Simulation summary

Formula & Case & Theory & Theoretical band gap Eg [eV] & measured \\
\hline
beta-NaFeO2-type lithium thioindate & +0.75% shear strain between [100] and [010] & HSE06@PBE & 3.12 & unstrained LiInS2 (Pna21): band gap = 3.59 eV (298 K) \\